Calculated properties

With transition-state theory on r2SCAN+rVV10, we obtain for the reaction HfCl4 → HfCl4* (between the inhibitors) at a full inhibitor layer of p-toluidine (bound by toluidine → C7H8N* + ½ H2; 4.0 per nm²), less one molecule per cell, on Cu(111) (clean surface) (supercell area 1.48 nm², p_gas = 10 Pa) (remark: not checked against measurements; from a constrained structure, not a true saddle; the inhibitors move aside, over an unknown barrier; the top may be a constrained point on the way into the layer; with estimated vibrations) an activation energy of the reaction from the adsorbed state, from the local Arrhenius slope at 250 °C of 0.46 eV, a log10(A / s⁻¹) for the reaction from the adsorbed state at 250 °C of 13.1, a log10(k/s⁻¹) from the adsorbed state at 250 °C of 8.7, a log10 of the rate constant of the reverse reaction in s⁻¹ at 250 °C of -3.8 and a log10 of the fraction of impinging molecules that react at 250 °C of -3.6.